Calculated properties

HoAl$_{3}$ intermetallic (Pm$\bar{3}$m, no. 221) by r²SCAN => formation enthalpy -0.46 eV atom⁻¹
calcium niobium oxide (Ca$_{3}$Nb$_{2}$O$_{8}$) (Cmce, no. 64) by HSE06 => net magnetic moment μ 0.00 μ_B/atom
Co3Ni (P63/mmc) by r²SCAN+DMFT at 600 K with a fixed double counting, paramagnetic, from the conductivity under 0.5 eV => effective plasma frequency ω$_{p}$ from the DMFT optical spectral weight below 0.5 eV 6.06 eV
O9 P3 Sb1(111) (Cc, no. 9) by r²SCAN => specific surface energy 0.60 J/m2